Simulation summary

Crystal  Space group  System  Functional  Remark  Surface energy γ [J/m^2]
Ta4Rh5  I4/mmm  (100) face, 12.6 Å film  r²SCAN  -  2.78
Sr3Bi2  P-3m1  (11-20) surface, 14.1 Å film  r2SCAN+SOC  doubtful: it includes the strain energy of another functional's geometry  0.53
Ag5Se  P-62m  (10-10) face, 4.4 Å film  HISS  doubtful: it includes the strain energy of another functional's geometry  0.84
BeAs2  P21/c  (001) surface, 11.0 Å film  optB86b-vdW  doubtful: it includes the strain energy of another functional's geometry  1.05
Zr4AgZn  P4/mmm  (110) face, 6.9 Å film  HISS+SOC  doubtful: it includes the strain energy of another functional's geometry  1.93
ScCo6Ge6  P6/mmm  (10-11) face, 3.8 Å film  HSE06  doubtful: it includes the strain energy of another functional's geometry  1.75
V4AgGaC2  P-6m2  (11-20) face, 7.2 Å film  MACE-MPA-0 (machine-learned potential)  -  2.40
La3Si2C2  I4/mmm  (100) face, 3.8 Å film  PBEsol  -  1.11